Computed values

Ta2Na2Se3S (P3m1), under biaxial strain of +2% in the (0001) plane | DFT (LDA) | CBM effective mass 0.51 m0
ScSiTe3 (R-3) | CAM-B3LYP | theoretical band gap 3.84 eV
Al2TeS (P4/mmm) | DFT-PBEsol | average DOS within approximately ±0.2 eV of the Fermi level 0.352 states/eV per atom | Fermi-surface average of v_F 8.436 10⁵ m/s
CoAl7MoTa2 (Cm) | vdW-DF2 | average DOS within approximately ±0.4 eV of the Fermi level 0.472 states/eV per atom